DFT results

## SnMoS3Se (space group P3m1)
PBE+D3(BJ) results
density of states within about 0.2 eV of the Fermi level: 0.293 states/eV per atom

## Nb2AlCN2 (space group I4mm)
MS2 results
density of states within about 0.2 eV of the Fermi level: 0.269 states/eV per atom

## dhcp Al (space group P63/mmc), +3% biaxial strain in the (0001) plane
PBEsol results
density of states within about 0.2 eV of the Fermi level: 0.421 states/eV per atom
mean Fermi velocity: 12.72 10⁵ m/s
energy relative to the unstrained cell: 13.24 meV/atom
mean in-plane stress, positive in tension: 3.178 GPa

## PdPtAsI, sheet
PBE results
density of states within about 0.2 eV of the Fermi level: 0.402 states/eV per atom

## ZnGeS2 (space group R-3m)
LDA results
density of states within about 0.2 eV of the Fermi level: 0.097 states/eV per atom

## Ti-W-Al compound TiWAl2 (space group P4/mmm)
BLYP results
remark: doubtful
density of states within about 0.2 eV of the Fermi level: 0.755 states/eV per atom
mean Fermi velocity: 3.004 10⁵ m/s

## HgBi3 (space group I4/mmm)
vdW-DF-cx results
remark: doubtful
density of states within about 0.2 eV of the Fermi level: 0.507 states/eV per atom

## CsCl-type ruthenium aluminide, (001)-plane biaxial strain: -1.2%
PBE results
density of states within about 0.2 eV of the Fermi level: 0.780 states/eV per atom
mean Fermi velocity: 5.602 10⁵ m/s
energy relative to the unstrained cell: 4.003 meV/atom
mean in-plane stress, positive in tension: -4.059 GPa

## La-Ti-Al compound LaTiAl4 (space group P6/mmm), uniaxially strained by +4.5% along [11-20]
PBEsol results
density of states within about 0.2 eV of the Fermi level: 0.680 states/eV per atom
energy relative to the unstrained cell: 16.31 meV/atom
uniaxial stress, positive in tension: 5.753 GPa

## ReSeTe, sheet
LDA results
density of states within about 0.2 eV of the Fermi level: 0.900 states/eV per atom

## WGeSi (space group Cm), uniaxially strained by +1% along [010]
PBEsol results
density of states within about 0.2 eV of the Fermi level: 0.156 states/eV per atom
energy relative to the unstrained cell: 1.785 meV/atom
uniaxial stress, positive in tension: 4.141 GPa

## Co-Pd compound Co3Pd (space group Pmmm)
PBEsol results
density of states within about 0.2 eV of the Fermi level: 1.023 states/eV per atom
mean Fermi velocity: 2.951 10⁵ m/s
spin polarisation near the Fermi level: -72.18 %
largest spin moment on one atom: 1.758 μB

## Fe-Pt-Pd compound Fe4Pt3Pd (space group Cmmm)
r2SCAN results
density of states within about 0.2 eV of the Fermi level: 0.631 states/eV per atom
spin polarisation near the Fermi level: -54.44 %
largest spin moment on one atom: 3.248 μB

## MoCoNiSi6 (molybdenum cobalt nickel silicide) (space group I4mm), +3% biaxial strain in (001), no Poisson relaxation
LDA results
density of states within about 0.2 eV of the Fermi level: 0.385 states/eV per atom

## CdFeOS (space group R3m)
PBE results
remark: doubtful: the average over energy may be far from the value at the Fermi level itself, and can even change the other way
density of states within about 0.2 eV of the Fermi level: 0.673 states/eV per atom

## Fe-Co compound FeCo4 (space group C2/m), uniaxially strained by +1% along [100]
PBEsol results
density of states within about 0.2 eV of the Fermi level: 1.014 states/eV per atom
spin polarisation near the Fermi level: -66.38 %
largest spin moment on one atom: 2.484 μB
energy relative to the unstrained cell: 1.087 meV/atom
uniaxial stress, positive in tension: 3.328 GPa

## NiSbTe4 (space group P2/m), +1.6% uniaxial strain along [100], other dimensions held
PBE+D3(BJ) results
density of states within about 0.2 eV of the Fermi level: 0.599 states/eV per atom

## InGa3P2Sb2 (space group R3m), on the lattice of InAl3P2Sb2
PBE results
remark: doubtful
density of states within about 0.2 eV of the Fermi level: 0.035 states/eV per atom

## HfZrGa6 (space group I4mm)
PBEsol results
density of states within about 0.2 eV of the Fermi level: 0.235 states/eV per atom

## Hf2Nb2CrN5 (hafnium niobium chromium nitride) (space group I4/mmm), (001)-plane biaxial strain: -1.2%
r2SCAN results
density of states within about 0.2 eV of the Fermi level: 0.361 states/eV per atom
spin polarisation near the Fermi level: 14.33 %
largest spin moment on one atom: 2.918 μB

## HfMoS4, sheet, +2.25% biaxial strain in its plane
rev-vdW-DF2 results
density of states within about 0.2 eV of the Fermi level: 0.569 states/eV per atom
energy relative to the unstrained cell: 13.14 meV/atom
mean in-plane stress, positive in tension: 2.842 N/m

## PtFeCo3Ni3 (space group P4mm), -1.5% biaxial strain in the (001) plane
PBEsol results
density of states within about 0.2 eV of the Fermi level: 1.137 states/eV per atom
spin polarisation near the Fermi level: -67.15 %
largest spin moment on one atom: 2.777 μB

## hexagonal Mn3Ga
PBE results
remark: not the ground state
density of states within about 0.2 eV of the Fermi level: 1.634 states/eV per atom
spin polarisation near the Fermi level: 47.93 %
largest spin moment on one atom: 1.334 μB
experiment: ordered moment 2.4 μB (D0_19, for Mn)

## Zr-Mo-Rh compound Zr2MoRh3 (space group R-3m), (0001)-plane biaxial strain: -3%
PBE results
density of states within about 0.2 eV of the Fermi level: 0.816 states/eV per atom
energy relative to the unstrained cell: 34.03 meV/atom
mean in-plane stress, positive in tension: -11.26 GPa